First-principles data

## L12 zirconium trialuminide
HISS results
remark: without LO-TO splitting
ω_max(Γ): 338 cm^-1

## monoclinic CaMgRa₂Se₄ [No. 10]
r2SCAN+D3(BJ) results
remark: without LO-TO splitting
ω_max(Γ): 218 cm^-1

## rhombohedral LiScO₂ [No. 166]
PET-OMat-S (machine-learned potential) results
remark: without LO-TO splitting
ω_max(Γ): 793 cm^-1

## Sc2HfGaC [P4/mmm]
PBEsol results
remark: without LO-TO splitting
ω_max(Γ): 602 cm^-1

## Sc4HfTiIn6 [I4/mmm]
PBEsol results
remark: without LO-TO splitting
ω_max(Γ): 250 cm^-1

## tetragonal Pd₃CaB [No. 99], [001], [110] shear strain component = +1.5%
r²SCAN results
remark: without LO-TO splitting
ω_max(Γ): 524 cm^-1

## tetragonal In₂CuAsSe₂ [No. 119], under biaxial strain of +1.5% in the (001) plane
r²SCAN results
remark: without LO-TO splitting
ω_max(Γ): 217 cm^-1

## TiNbMoPt [F-43m], on the lattice of TiNbMoCo
r²SCAN results
remark: without LO-TO splitting
ω_max(Γ): 258 cm^-1